Calculated properties

We ran r²SCAN+rVV10 on the reaction N-H* + HfCp(NMe2)3 → N-Hf(C5H5)(NMe2)2* + HNMe2 (HfCp(NMe2)3 = (cyclopentadienyl)tris(dimethylamido)hafnium) at a full inhibitor layer of hexafluoroacetylacetone (enol) (bound by Hhfac + NH2* → C5HO2F6* + NH3; 1.7 per nm²) on amorphous Si3N4 surface with 4.3 NH2 nm⁻² and 4.3 NH nm⁻² (in-plane cell area 1.16 nm²) (remark: not checked against measurements; an unconfirmed saddle; its edge-sharing tetrahedra may be unusually reactive; one patch of a glass that a learned potential made; the slab has a lower form) and found that its transition-state energy (relative to the separated reactants) is 1.13 eV, its activation barrier (from the adsorbed state) is 1.85 eV and its shift of the transition-state energy by the inhibitor (inhibited less uninhibited surface, each at its best site) is 1.61 eV.